Computed values

crystal & space group & system & method & remark & result \\
\hline
reaction SnClI2(g) + e⁻ → SnClI(g) + I⁻(g) & - & - & PBE0-D3(BJ)//ωB97X-D3(BJ) & not checked against measurements & thermochemical threshold Eth(0 K) -1.93 eV \\
wurtzite GaN with Mg on 25% of the cation sites and Ta on 12.5% of the cation sites & - & stress-free, one quasi-random Ga30Mg12Ta6N48 cell & DFT (LDA) & the same calculation in r2SCAN+rVV10 missed its lab check & εxx^∞ (x ⊥ c) 5.93; high-frequency dielectric constant parallel to the c axis 6.21 \\
amorphous Al2O3 surface with an OH density of 7.2 nm⁻² & - & reaction O-[C3H9Si]* + Mo(NtBu)2(NMe2)2 → O-Mo(NtBu)2(NMe2)* + [C3H9Si]NMe2 (Mo(NtBu)2(NMe2)2 = bis(tert-butylimido)bis(dimethylamido)molybdenum) at a full inhibitor layer of (dimethylamino)trimethylsilane (bound by SiMe3(NMe2) + H* → SiC3H9* + C2H7N; 2.7 per nm²), 1.11 nm² supercell, gas pressure 10 Pa & transition-state theory on optB88-vdW//r2SCAN+rVV10 & not checked against measurements; crowded by its periodic images; one patch of a glass that a learned potential made; the slab has a lower form; with estimated vibrations & Arrhenius activation energy referenced to the adsorbed state at 250 °C 2.33 eV; log10 of the first-order rate constant for reaction of the adsorbed species, in s⁻¹, at 250 °C -12.3 \\
Si dangling bond (backed by two Si and one O) with added H near the interface of HfO2/SiO2 on Si(001) & - & at a depth of 0.6 Å in Si, measured from interface 1 between its upper (001) face and SiO2 & DFT (r2SCAN) & one site in one model; a lower structure may be missing; the same calculation in HSE06 missed its lab check & passivation energy relative to H2 molecules (negative if exothermic) with the Fermi level at Si midgap -1.22 eV \\
polar o-HfO2 with 3.12% of the cations replaced by Ca and 1.56% of the O sites left vacant as compensation & - & biaxially strained (+1%) (001) film, single Hf31CaO63 SQS, coherent polarization reversal by exchange of the polar and nonpolar spacer layers & DFT (PBEsol) & the same calculation in r2SCAN+rVV10 missed its lab check; real films switch at far lower fields & intrinsic coercive field for forward switching, from the steepest slope of the energy path 25.4 MV/cm; intrinsic switching field from the maximum slope of the energy path, backward 18.1 MV/cm \\
amorphous InGaZnO4 of low density (4.75 g/cm³) & - & Ga atom (neighbours O at 1.84, 1.85, 1.85 and 1.91 Å; nearest metal Ga at 3.06 Å; 4.77 Å from the defect) at an O vacancy (charge +1; the missing O was bonded to 1 In and 1 Ga; nearest metals Ga at 1.9 Å, In at 1.9 Å, In at 3.2 Å, Zn at 3.5 Å and Zn at 3.9 Å) & DFT (r2SCAN) & a learned potential made the glass; this form is never the stable one in HSE06 & atomic s spin population ρs in the PAW sphere 0.001 electrons; p-projected spin density integrated over the atomic PAW sphere 0.002 electrons; net spin of d character in the atom's projector augmented-wave sphere 0.001 electrons \\
clean Cu(111) surface & - & reaction RuO4 → RuO3* + O* at a full inhibitor layer of 1,2,4-triazole (bound by triazole → C2H2N3* + ½ H2; 5.4 per nm²), 1.48 nm² periodic slab model & optB88-vdW//r2SCAN+rVV10 & not checked against measurements; the inhibitors move aside, over an unknown barrier & energy change of reaction from isolated reactants to adsorbed products -0.79 eV \\
amorphous MoO3 with 4.1 OH per nm² (a model of molybdenum's native oxide) & - & MoCl5 adsorbed on a full inhibitor layer of butanethiol (bound by BuSH + OH* → C4H9S* + H2O; 4.1 per nm²), 1.46 nm² cell, gas at 10 Pa & transition-state theory on optB88-vdW//r2SCAN+rVV10 & not checked against measurements; one patch of a glass that a learned potential made; with estimated vibrations & log10 of the equilibrium fractional coverage by the intact molecule at 400 °C, ignoring reactions -6.3 \\
surface step Rh(CH3C(O)CHC(CH2)O)(CO)2* → Rh(CO)2* + CH3C(O)CHC(CH2)O* on the Rh(111) surface & - & - & RPBE//rev-vdW-DF2 & DFT didn't follow the whole path & Ea from the adsorbed reactant 0.90 eV \\
Si-I & - & defect pair of substitutional Al and substitutional Ga, charge -1, spin 1/2, about C3v symmetry, nucleus: Si with 4 Si at 2.35 to 2.36 Å, 7.85 Å from the atom with the most spin, mean of 3 alike & hybrid DFT (HSE06) & the isotropic part lacks core polarization & weakest principal silicon-29 hyperfine coupling -4.27 MHz; intermediate-magnitude principal value of the ²⁹Si hyperfine tensor -4.48 MHz; ²⁹Si principal hyperfine coupling constant of largest magnitude -8.29 MHz \\
C-substituted Si3Ge (P-4m2, 2.08% of Si atoms replaced, dopant density 7.5×10²⁰ cm⁻³) & - & ordered alloy, periodic array of neutral dopants, site beside 4 Si, at the undoped r2SCAN lattice, site symmetry -42m, no spin-orbit coupling & DFT (r2SCAN) & not checked against measurements; another form is close in energy, and other methods may prefer it & dopant-induced VB edge shift (host-core reference) -0.008 eV; remaining spectral weight at the top of the valence band 96 %; C character of the VBM 1.6 %; shift of the conduction band minimum on doping, referenced to the host atomic cores -0.019 eV; spectral weight PKm(k) of the conduction band edge state 98 %; C-projected weight of the conduction-band edge 0.0 % \\
wurtzite Al0.67Sc0.33N alloyed with Ca at 8.33% of the metal sites and O at 8.33% of the non-metal sites & - & 0 GPa, Al28Sc16Ca4N44O4 quasirandom supercell, single configuration & DFT (r2SCAN) & the same calculation in r2SCAN+rVV10 missed its lab check & εxx^∞ (x ⊥ c) 4.92; high-frequency dielectric constant parallel to the c axis 5.06 \\
hydroxylated monoclinic ZrO2(-111) with 4.5 bridging OH nm⁻² & - & reaction HfCpCl3 → Hf(C5H5)Cl2* + Cl* (HfCpCl3 = trichloro(cyclopentadienyl)hafnium), 1.33 nm² periodic slab model & rev-vdW-DF2//r2SCAN+rVV10 & r2SCAN+rVV10 missed its lab check on barriers & apparent activation energy relative to the separated reactants -1.71 eV \\
[Co(H2O)6]³⁺(aq) ⇌ [Co(OH)(H2O)5]²⁺(aq) + H⁺(aq) & - & - & LC-ωPBE-D3(BJ)/SMD//B3LYP-D4 with no outer waters and a literature proton hydration energy & the same calculation in ωB97M-V/SMD missed its lab check; the method's mean absolute error on like measurements is 4.1 log units & pK_a at 25 °C -5.1 \\
nitrogen substituting for oxygen in amorphous indium gallium oxide with In:Ga = 2:1 & - & O site with d(O–Ga) = 1.85 Å and d(O–In) = 2.07, 2.11 Å in the defect-free cell & HISS & a learned potential made the glass; not checked against measurements, and a related check on crystals missed; a single hole may be bound too weakly; one site in one model; may include the glass's own relaxation & (+/0) CTL below the CBM 1.83 eV; (0/−) CTL below the CBM 0.79 eV; (+/0) CTL above the VBM 1.64 eV; (0/−) CTL above the VBM 2.68 eV \\
β-Si3N4 & P63/m & Mg on Si's site next to a vacancy of N, charge +1, Cs symmetry, local vibrational mode: the highest of 2, mostly of atoms other than the defect's Mg & RPBE at r2SCAN's lattice & - & harmonic wavenumber ν̃ 1190 cm-1 \\
non-defective Zn–O linkage near the a-SiO2/a-InGaZnO4 heterointerface (model 2) & - & 0.1 Å into the amorphous SiO2 from interface 1, total charge 0, reaction: Zn-O + H2 → Zn-H + H-O & r2SCAN + harmonic transition-state theory & one path at one site in one model; may include a change elsewhere in the stack; only H's modes are counted; no tunnelling; not checked against measurements & forward kinetic isotope effect, kH/kD, at 125 °C 2.2; forward kinetic isotope effect, kH/kD, at 400 °C 2.1; hydrogen/deuterium rate ratio of the back reaction at 125 °C 3.7; hydrogen/deuterium rate ratio of the back reaction at 400 °C 2.4 \\
a-Ga-Zn-O (cation ratio Ga:Zn = 1:2) & - & O atom (bonded to 1 Ga and 3 Zn; 2.81 Å from the defect) at interstitial H (charge +1; as a hydroxyl; nearest metals Zn at 2.5 Å, Zn at 2.5 Å, Zn at 2.7 Å, Zn at 2.9 Å and Zn at 3.2 Å) & DFT (r2SCAN) & such values missed their lab check; a learned potential made the glass; includes a lasting rearrangement of the glass & ¹⁷O QCC (C_Q) 3.50 MHz; quadrupolar asymmetry 0.26 \\
amorphous HfO2 on an amorphous InGa3Zn2O8 substrate & - & O atom (bonded to 1 Ga at 1.84 Å, 2 Zn at 2.00 to 2.05 Å and 1 In at 2.16 Å; 3.6 Å into the amorphous InGa3Zn2O8 from the interface) in a stack & HSE06 ΔSCF & atoms' shifts narrowly missed their lab check; one small model of the interface & O 1s core-level shift with respect to the mean binding energy in the a-InGa3Zn2O8 interior -0.37 eV \\
diamond-cubic Ge & Fd-3m & interstitial Au, charge +1, no free-carrier scattering, 1e20 defects/cm³, 300 K, relaxation-time approximation & PBEsol (partly with r2SCAN force constants) + T-matrix and Boltzmann transport & the same calculation in r2SCAN missed its lab check on dopants that give free carriers; the host's gap nearly or wholly closes in this functional; rough, as an atom is too loosely held to be harmonic; sensitive to a small gap between the defect's levels & cut-off frequency below which phonon modes account for 50% of the lattice heat conduction 0.86 THz; phonon MFP at 50% thermal conductivity accumulation 440 nm \\
orthorhombic TiSi2 (titanium silicide) & Cmcm & interstitial H, other low-energy H position, 2 Si + 2 Ti coordination, distance to nearest ideal Si site 1.56 Å & DFT (r2SCAN) & - & minimum H-Si distance 1.71 angstrom; minimum H-Ti distance 1.91 angstrom \\
amorphous In-Ga-Zn-O (In:Ga:Zn = 1:2:1) & - & O atom (bonded to 2 In and 2 Ga; to 2 In and 1 Ga without the defect; 1.76 Å from the defect) at interstitial H (charge -1; as a hydroxyl; nearest metals In at 2.5 Å, In at 2.6 Å, In at 2.6 Å, Ga at 2.9 Å and In at 3.0 Å) & LAK on r2SCAN geometries & such values missed their lab check; a learned potential made the glass; it may ionize in a larger cell; metals trap two of the electrons, and in HSE06 such forms are almost never as stable as charge +1; includes a lasting rearrangement of the glass; the sign means little, as η is near 1 & ¹⁷O QCC (C_Q) 1.90 MHz \\
second intermediate along the reaction coordinate for Hf–O cleavage by HF2⁻ in water (HfO2 modeled as a Hf(OH)3-OHf(OH)3 cluster) & - & 1 further explicit water, etchant at 1 mol/L, a path on which the metal first binds the new group; at this point: with the bond whole and a new group other than water on the metal & ωB97M-V/SMD//B3LYP-D4 & - & Wiberg bond order between the central Hf and the leaving O 0.74; IAO charge on the central Hf atom 1.73 e; intrinsic atomic orbital (IAO) charge of the departing oxygen -0.89 e \\
aqueous conversion of [In(CH2N5)(CH3N5)(OH)(H2O)3]⁺ (octahedral, singlet, ligand bound by 2 ring N, protonated at ring N) to [In(CH3N5)2(OH)2(H2O)2]⁺ (octahedral, singlet, ligand bound by 2 ring N, protonated at ring N ×2) & - & balanced by liquid water; ligand, in any protonation state: 5-aminotetrazolate & ωB97M-V/SMD//B3LYP-D4 with no outer waters & not checked against measurements & standard Gibbs free energy change at 25 °C 0.7 kJ/mol \\